{"compound": "SrClBr", "space_group": "P4/nmm, No. 129", "method": "DD-r2SCANH", "theoretical band-gap energy [eV]": 6.99}
{"compound": "Ga3BP4", "space_group": "R3m, No. 160", "method": "hybrid DFT (HSE06)", "theoretical band-gap energy [eV]": 1.49}
{"compound": "intermetallic Ca2Rh", "space_group": "I4/mmm, No. 139", "method": "DFT (r2SCAN)", "theoretical band-gap energy [eV]": 0.00}
{"compound": "ordered AuGaS0.5Se1.5", "space_group": "C2, No. 5", "method": "DFT (r2SCAN)", "remark": "doubtful: this method may have relaxed the cell to another structure than the given one", "theoretical band-gap energy [eV]": 1.75}
{"compound": "PbGe3Si", "space_group": "Imm2", "system": "-3% uniaxial strain along [010]", "method": "r2SCAN+SOC", "theoretical band-gap energy [eV]": 0.00}
{"compound": "intermetallic LaPdIn3", "space_group": "I4mm, No. 107", "method": "rVV10", "theoretical band-gap energy [eV]": 0.00}
{"compound": "scandium gallium oxide ScGaO3", "space_group": "C2/m, No. 12", "method": "MN12-L", "theoretical band-gap energy [eV]": 2.80}
{"compound": "SnGe2S5Te", "space_group": "P1, No. 1", "system": "with the lattice vectors of Hf2SnS5Te", "method": "r2SCAN+D3(BJ)", "theoretical band-gap energy [eV]": 0.51}